Calculated properties

Li2AlCO7P (P2_1/m); r2SCAN shifted to the HSE06 gap; direct absorption onset at α = 1 μm⁻¹ 7.80 eV; theoretical absorption onset relative to the band gap 0.06 eV; direct absorption onset at α = 10 μm⁻¹ 8.71 eV; 589 nm absorption coefficient due to k-conserving transitions 0.00 per μm; maximum theoretical PV efficiency for a 0.5-micrometer-thick absorber (direct absorption only) 0.0 %
SnCoYLa2 (P4/mmm); r²SCAN; 5d-projected electron count per La site in the occupied bands 2.4; centroid of the occupied La 5d PDOS (EF = 0) -1.99 eV; 4f-projected electron count per La site in the occupied bands 0.3; centroid of the occupied La 4f PDOS (EF = 0) -1.43 eV; 4d-projected electron count per Y site in the occupied bands 1.8; centroid of the occupied Y 4d PDOS (EF = 0) -1.74 eV
RhHoSr3O6 (R-3c); r²SCAN; Pugh's ductility index (B/G) 1.80; longitudinal wave velocity 5.57 km s⁻¹; transverse acoustic velocity 3.15 km s⁻¹; Debye velocity 3.50 km s⁻¹; θ_Debye 431 K; lower limit of lattice thermal conductivity 1.1 W/m·K
SnAu4Ag (C2/m); r²SCAN; bulk modulus B0 121 GPa